Simulation summary

Q: What does r2SCAN with spin–orbit coupling give for valence-band holes in Pd$_{5}$InAs (P4/mmm, no. 123) (remark: The undoped crystal's own electrons and holes change the coefficient by 10 μV/K or more up to 10²⁰ per cm³ at 300 K, up to 10²¹ at 600 K and up to 10²¹ at 900 K, and the second set's often at heavier doping and lower temperature too. Those values, of which some even have their sign reversed, hang on the overlap, and on giving electrons and holes the same relaxation time. r2SCAN can close a real gap)?
A: The Seebeck coefficient at room temperature and a carrier concentration of 1e+18 cm⁻³ is -2 μV K⁻¹, the Seebeck coefficient at room temperature and a carrier concentration of 1e+19 cm⁻³ is -1 μV K⁻¹, the Seebeck coefficient at room temperature and a carrier concentration of 1e+20 cm⁻³ is -1 μV K⁻¹ and the Seebeck coefficient at room temperature and a carrier concentration of 1e+21 cm⁻³ is 4 μV K⁻¹.

Q: What does r2SCAN with spin–orbit coupling give for holes in SrGa2Te4 (I422) (remark: The undoped crystal's own electrons and holes change the coefficient by 10 μV/K or more up to 10¹⁸ per cm³ at 600 K and up to 10¹⁹ at 900 K, and the second set's often at heavier doping and lower temperature too. Those values, of which some even have their sign reversed, hang on the gap, and on giving electrons and holes the same relaxation time. r2SCAN usually makes a gap too narrow. HSE06 gives these bands a gap of 0.71 eV)?
A: The Seebeck coefficient at room temperature and a carrier concentration of 1e+18 cm⁻³ is 439 μV K⁻¹, the Seebeck coefficient at room temperature and a carrier concentration of 1e+19 cm⁻³ is 249 μV K⁻¹, the Seebeck coefficient at room temperature and a carrier concentration of 1e+20 cm⁻³ is 103 μV K⁻¹ and the Seebeck coefficient at room temperature and a carrier concentration of 1e+21 cm⁻³ is 49 μV K⁻¹.